First-principles data

With r²SCAN, we obtain for SrCu3Si2(100) surface (C2/m, monoclinic) a vacuum work function of 3.39 eV.
With r²SCAN, we obtain for Ti5CN4(10-17) surface (R-3m, rhombohedral) a vacuum work function of 2.93 eV.
Calculations on Ti3InC4(211) surface (Pm-3m, cubic) with r²SCAN yield a vacuum work function of 3.90 eV.
Calculations on Pr2Dy3Si4(001) surface (P2_1/c, monoclinic) with r²SCAN yield a vacuum work function of 3.13 eV.
With r2SCAN+rVV10, we obtain for Ba2PrPt(001) surface (P4/nmm, tetragonal) a vacuum work function of 2.58 eV.
With r²SCAN, we obtain for the (111) surface of MgZr3N (Pm-3m) a vacuum work function of 4.23 eV.
Calculations on CsCl-type LiAg(111) surface (Pm-3m, cubic) with r²SCAN yield a vacuum work function of 3.40 eV.
With r²SCAN, we obtain for the (10-11) surface of HoMg2Co9 (R-3m) a vacuum work function of 3.38 eV.
With r²SCAN, we obtain for LiNd2S3(011) surface (Immm, orthorhombic) a vacuum work function of 2.81 eV.
With r²SCAN, we obtain for Sc3Mo4(11-26) surface (R-3m, rhombohedral) a vacuum work function of 3.37 eV.
With r²SCAN, we obtain for Fe3Ni13(111) surface (Im-3m, cubic) a vacuum work function of 4.96 eV.
With r²SCAN, we obtain for Ti4MoRe5(105) surface (P4/mmm, tetragonal) a vacuum work function of 4.71 eV.